Simulation summary

A Zn atom (bonded to 4 O; 3.86 Å from the defect) at an O vacancy holding one H (charge -1; as H on metal; the missing O was bonded to 2 Ga and 1 Zn; nearest metals Ga at 1.8 Å, Zn at 2.0 Å, Ga at 2.4 Å, Zn at 2.5 Å and Zn at 3.1 Å) in amorphous In-Ga-Zn oxide (In:Ga:Zn = 1:3:6) was studied in r2SCAN meta-GGA (remark: not checked against measurements; a learned potential made the glass; it may ionize in a larger cell; metals trap two of the electrons, and in HSE06 such forms are almost never as stable as charge +1; without the cell's charged background, about 0.2 eV higher per unit of positive charge; with the core hole its sign may differ), where its initial-state contribution to the Zn 1s binding energy shift from the average over Zn atoms in the defect-free film equals 0.10 eV and its initial-state contribution to the Zn 1s binding energy shift, referenced to the same atom with no defect present equals 0.07 eV. A Zn atom (bonded to 4 O; 3.83 Å from the defect) at an O vacancy holding two H (charge +2; as one H on metal and a hydroxyl; the missing O was bonded to 1 In, 1 Ga and 1 Zn; nearest metals Zn at 1.9 Å, Ga at 2.0 Å, In at 2.5 Å, Ga at 2.7 Å and Ga at 3.1 Å) in a-InGaZnO4 was studied in r2SCAN meta-GGA (remark: not checked against measurements; a learned potential made the glass; without the cell's charged background, about 0.2 eV higher per unit of positive charge; with the core hole its sign may differ), where its initial-state contribution to the Zn 1s binding energy shift from the average over Zn atoms in the defect-free film equals 0.00 eV and its initial-state contribution to the Zn 1s binding energy shift, referenced to the same atom with no defect present equals -0.01 eV. A Zn atom (bonded to 4 O; 2.23 Å from the defect) at interstitial H (charge +1; as a hydroxyl; nearest metals Zn at 2.2 Å, Zn at 2.3 Å, Zn at 2.4 Å, In at 2.8 Å and In at 2.9 Å) in amorphous In-Ga-Zn oxide (In:Ga:Zn = 5:1:6) was studied in r2SCAN meta-GGA (remark: not checked against measurements; a learned potential made the glass; without the cell's charged background, about 0.2 eV higher per unit of positive charge; with the core hole its sign may differ), where its initial-state contribution to the Zn 1s binding energy shift from the average over Zn atoms in the defect-free film equals 0.05 eV and its initial-state contribution to the Zn 1s binding energy shift, referenced to the same atom with no defect present equals 0.24 eV. A Zn atom (bonded to 3 O and 1 H; to 4 O without the defect; 1.91 Å from the defect) at an O vacancy holding one H (charge +1; as H on metal; the missing O was bonded to 1 In, 1 Ga and 2 Zn; nearest metals Ga at 1.7 Å, Zn at 2.1 Å, Zn at 2.3 Å, In at 2.8 Å and Ga at 3.5 Å) in amorphous In-Ga-Zn-O (In:Ga:Zn = 1:3:2) was studied in r2SCAN meta-GGA (remark: not checked against measurements; a learned potential made the glass; without the cell's charged background, about 0.2 eV higher per unit of positive charge; with the core hole its sign may differ), where its initial-state contribution to the Zn 1s binding energy shift from the average over Zn atoms in the defect-free film equals 0.88 eV and its initial-state contribution to the Zn 1s binding energy shift, referenced to the same atom with no defect present equals 1.11 eV.